| compound | space group | method | result |
|---|---|---|---|
| tetragonal EuIr<sub>4</sub>In<sub>2</sub>Ge<sub>4</sub> | I-42m | r²SCAN shifted to the HSE06 gap | ordinary refractive index at 589 nm 4.35; refractive index along the c axis at 589 nm 3.98 |
| orthorhombic Y<sub>4</sub>O<sub>4</sub>Se<sub>3</sub> | Amm2 | r²SCAN shifted to the HSE06 gap | index of refraction along a at a wavelength of 589 nm 4.92; refractive index along the b axis at 589 nm 2.39; refractive index along the c axis at 589 nm 2.27 |
| Tl3NpBr7 | Cm | r²SCAN+rVV10 shifted to the HSE06 gap | refractive index (589 nm, 30° from c) 2.34; refractive index along the b axis at 589 nm 2.47; refractive index n at 50° from [100] (λ = 589 nm) 2.72 |
| orthorhombic KSr<sub>2</sub>OsO<sub>5</sub> | Immm | r²SCAN shifted to the HSE06 gap | index of refraction along a at a wavelength of 589 nm 2.78; refractive index along the b axis at 589 nm 2.10; refractive index along the c axis at 589 nm 2.16 |
| monoclinic TlV<sub>5</sub>S<sub>8</sub> | Cm | r²SCAN shifted to the HSE06 gap | refractive index along the b axis at 589 nm 3.07; refractive index (589 nm, 23° from c) 3.32; refractive index n at 38° from [100] (λ = 589 nm) 3.73 |
| BaP4O11 | P21/c | r²SCAN shifted to the HSE06 gap | refractive index along the c axis at 589 nm 1.47; refractive index along the b axis at 589 nm 1.49; refractive index along a* (λ = 589 nm) 1.51 |
| monoclinic Li<sub>4</sub>ZnH<sub>6</sub> | Cc | r²SCAN shifted to the HSE06 gap | refractive index n at 22° from [100] (λ = 589 nm) 1.82; refractive index (589 nm, 44° from c) 1.84; refractive index along the b axis at 589 nm 1.85 |
| monoclinic Na<sub>2</sub>PbUBr<sub>8</sub> | P2/m | r²SCAN+U shifted to the HSE06 gap | refractive index n at 36° from [100] (λ = 589 nm) 1.86; RI (λ = 589 nm, close to the ac-plane normal) 1.95; refractive index (589 nm, 39° from c) 1.98 |
| orthorhombic RbHgPuSe<sub>3</sub> | Cmcm | r²SCAN+rVV10 shifted to the HSE06 gap | index of refraction along a at a wavelength of 589 nm 3.04; refractive index along the b axis at 589 nm 2.51; refractive index along the c axis at 589 nm 2.96 |
| monoclinic Ba<sub>2</sub>SiSe<sub>3</sub>S | P2<sub>1</sub>/m | r²SCAN+rVV10 shifted to the HSE06 gap | refractive index n at 43° from [100] (λ = 589 nm) 2.36; refractive index along the b axis at 589 nm 2.40; refractive index (589 nm, 23° from c) 2.42 |
| rhombohedral Ba<sub>3</sub>TbInS<sub>6</sub> | R-3c | r²SCAN+rVV10 shifted to the HSE06 gap | ordinary refractive index at 589 nm 2.41; refractive index along the c axis at 589 nm 2.52 |
| monoclinic Sr<sub>2</sub>InRuO<sub>6</sub> | C2/m | r²SCAN shifted to the HSE06 gap | refractive index n at 9° from [100] (λ = 589 nm) 2.39; n (λ = 589 nm, E at 48° to b) 2.40; n (λ = 589 nm, E at 42° to b) 2.43 |
| monoclinic C<sub>5</sub>H<sub>5</sub>Ag<sub>2</sub>Cl<sub>2</sub>NS | P2<sub>1</sub>/c | r²SCAN+rVV10 shifted to the HSE06 gap | refractive index n at 19° from [100] (λ = 589 nm) 2.02; refractive index along the b axis at 589 nm 2.06; refractive index (589 nm, 17° from c) 2.60 |
| YCuTeS | P21/c | r²SCAN shifted to the HSE06 gap | refractive index n at 27° from [100] (λ = 589 nm) 3.57; refractive index along the b axis at 589 nm 3.90; refractive index (589 nm, 24° from c) 3.96 |
| NaNbO3 | R3c | r²SCAN shifted to the HSE06 gap | ordinary refractive index at 589 nm 2.22; refractive index along the c axis at 589 nm 2.13 |
| monoclinic NdYCl<sub>3</sub> | C2/m | r²SCAN+rVV10 shifted to the HSE06 gap | refractive index along the b axis at 589 nm 2.18; refractive index n at 21° from [100] (λ = 589 nm) 1.72; refractive index (589 nm, 49° from c) 2.79 |